Computed values

| Formula | Symmetry | Functional | Result |
|---|---|---|---|
| Rb2Ga2O(PO4)2 | P-1 | r2SCAN | electron occupation of the 3p subshell per phosphorus atom 1.1; band center ε_3p − E$_{VBM}$ of occupied P states -4.74 eV; electron occupation of the 2p subshell per oxygen atom 5.0; band center ε_2p − E$_{VBM}$ of occupied O states -2.36 eV |
| BaSeF6 | R-3m | r2SCAN | E$_{hull}$ 44 meV/atom; atomisation energy per atom 3.90 eV per atom; ρ 4.61 g cm⁻³ |
| C$_{15}$H$_{21}$BrO$_{2}$ | No. 4 | r2SCAN+rVV10 shifted to the HSE06 gap | direct absorption onset at α = 1 μm⁻¹ 5.05 eV; theoretical onset energy in excess of the band gap E$_{g}$ 0.03 eV; direct absorption onset at α = 10 μm⁻¹ 5.08 eV; direct absorption coefficient at 589 nm 0.00 per μm; limiting efficiency of a 0.5-micrometre-thick solar cell based on the direct absorption spectrum 0.0 % |
| InZr$_{2}$N | No. 63 | r2SCAN | zz component of the In electric-field-gradient tensor in its principal axis system 9.56 ×10²¹ V/m²; In-site field-gradient asymmetry parameter 0.39; In quadrupolar coupling constant C$_{Q}$ (absolute value) 178 MHz; highest ν$_{NQR}$(In) 29.4 MHz; zz component of the N electric-field-gradient tensor in its principal axis system -0.34 ×10²¹ V/m²; N-site field-gradient asymmetry parameter 0.67 |
| C8H14CuO12 | P21 | r2SCAN+rVV10 | average Bader volume of Cu 9.5 Å³; average Bader volume of H 3.4 Å³; average Bader volume of C 6.0 Å³; average Bader volume of O 16.2 Å³ |
| C$_{5}$H$_{9}$N$_{2}$O$_{8}$Tm | No. 20 | r2SCAN+rVV10 | zz component of the N electric-field-gradient tensor in its principal axis system -4.97 ×10²¹ V/m²; N-site field-gradient asymmetry parameter 0.49; N quadrupolar coupling constant C$_{Q}$ (absolute value) 2.46 MHz; highest ν$_{NQR}$(N) 2.15 MHz |
| MnYb$_{2}$Se$_{4}$ | No. 227 | r2SCAN+rVV10 | average net Bader charge per Yb atom 1.75 e; average net Bader charge per Mn atom 1.19 e; average net Bader charge per Se atom -1.17 e |
| Pu$_{3}$AgK$_{4}$O$_{12}$ | No. 12 | r2SCAN+U | E$_{hull}$ 14 meV/atom; ρ 6.33 g cm⁻³ |